Computed values

| Compound | Symmetry | System | Functional | a [Å] | Length of lattice vector b [Å] | c lattice constant [Å] | Density [g/cc] | Mean distance to the closest neighbouring atom [Å] | Shortest Zn–neighbor distance in the first coordination shell [Å] |
|---|---|---|---|---|---|---|---|---|---|
| MgZnO2 | Cm | -1% biaxial strain in the (010) plane | PBEsol | 11.65 | 3.305 | 7.545 | 4.299 | 1.964 | 1.963 |